crystal & space group & case & method & result \\
\hline
Ba$_2$SrCu$_3$As$_3$ & R32 & R32 atomic arrangement with 67% mixed pairs & r²SCAN & lattice constant a 7.417 Å; lattice constant c 13.73 Å; density 5.924 g/cm³; mean distance to the nearest neighbour 2.750 Å \\
MgMnSe$_2$ & P$\bar{4}$m2 & -1% isotropic strain within the (001) plane & PET-OMat-S (machine-learned potential) & energy relative to the unstrained cell 0.677 meV/atom; mean in-plane stress, positive in tension -0.411 GPa \\
BiCrCl$_6$ & C2 & ↑↑ spin arrangement & HISS & computed band gap 3.73 eV \\
Ti$_2$Rh & I4/mmm & at a pressure of 2.5 GPa & r²SCAN & volume 15.0 Å³/atom \\